Calculated properties

Task: estimate the rev-vdW-DF2 on r²SCAN+rVV10 geometries result for the reaction Al-O + H2 → Al-H + H-O of one molecule with one Al-O bond in amorphous Al3O3N (at one 1.78 Å bond picked for a low product, with the attacked Al bonded to 4 O and 1 N, and the leaving O to 3 Al at angles of 131° and 134° to the bond) (remark: not checked against measurements; a learned potential made the glass; the search is unsure in glasses with a metal).
Answer: ΔE(free molecule + empty glass → pre-reaction complex) 0.78 eV

Q: What does r²SCAN+rVV10 give for the reaction Si-CH3 + HBr → Si-Br + CH4 of one molecule with one Si-CH3 bond in OSG (SiCOH) with one methyl group per Si atom (modeled as Si22C22O33H66) (for one 1.84 Å Si–C bond selected for low transition-state energy, attacked Si coordinated by 3 O and 1 C, leaving C by 3 H and 1 Si, at 111°, 111° and 112° to the breaking bond) (remark: not checked against measurements; the glass is a bond-switching model)?
A: The ΔE(free molecule + empty glass → pre-reaction complex) is -0.49 eV.